Computed values

An In atom (bonded to 5 O at 2.05 to 2.22 Å) (the lower in coupling of 2 such) in low-density non-crystalline InGaZnO₄ (mass density 5.53 g/cm³) (sample 1, generated by quenching, no defect introduced) was studied in r²SCAN with semicore states (remark: such values missed their lab check, which had only other elements; a learned potential made the glass), where its quadrupole coupling C_Q of ¹¹⁵In equals -217 MHz.